[MACE-MPA-0 (machine-learned potential)] trigonal Cu₄Co₃Ta₃ (P3m1, No. 156): formation energy = 0.27 eV/atom
[DFT (r2SCAN)] orthorhombic InTi₂Hf₂ (Pmmm, No. 47), biaxial ε_∥ = -2%, (001) plane: lattice constant a = 3.143 Å, lattice constant b = 3.976 Å, lattice constant c = 15.80 Å, density = 9.545 g/cm³, mean distance to the nearest neighbour = 2.965 Å, shortest distance from Hf to its first shell of neighbours = 2.907 Å
[DFT-PBEsol] cubic RuScK₂O₆ (Fm-3m, No. 225): formation energy = -1.86 eV/atom
[DFT (r2SCAN)] tetragonal In₆AuAgTi₈ (I4/mmm, No. 139): formation energy = -0.23 eV/atom
[PBEsol+D3(BJ)] trigonal Bi₂Se₃ (P31c, No. 159), biaxial ε_∥ = +2%, (10-10) plane (remark: doubtful): hole mass (harmonic mean over directions) = 0.671 m_e [measured: unstrained Bi2Se3 (R-3m): hole mass = 0.12 m_e]
[hybrid DFT (HSE06)] cubic NaSbF₆ (Fm-3m, No. 225): calculated smallest direct gap = 7.102 eV
[DFT (r2SCAN)] LaGeTaO6 (P42nm): formation energy = -2.78 eV/atom
[TM] tetragonal HfZrSi (I4/mmm, No. 139): density of states within about 0.2 eV of the Fermi level = 0.630 states/eV per atom